{"formula": "Ca35ZrN12Te18", "sg": "P1, No. 1", "case": "(1 0 0) facet", "xc": "r2SCAN+rVV10", "surface energy [J m⁻²]": 0.85}
{"formula": "Cu2MnTe2", "sg": "F-43m, No. 216", "case": "(1 1 1) facet", "xc": "r2SCAN", "remark": "may be polar", "surface energy [J m⁻²]": 0.47}
{"formula": "fcc strontium", "case": "(1 0 0) facet", "xc": "vdW-DF3-opt2", "surface energy [J m⁻²]": 0.43}
{"formula": "AgAlGeSe4", "sg": "I-4, No. 82", "case": "(1 2 1) facet", "xc": "r2SCAN", "remark": "may be polar", "surface energy [J m⁻²]": 0.52}